First-principles data

With ωB97M-V/SMD//B3LYP-D4 with no outer waters, we obtain for the [HfCl<sub>6</sub>]²⁻ dianion in the aqueous phase (singlet octahedral complex) a hafnium–chlorine Wiberg bond order (WBO) of 0.72.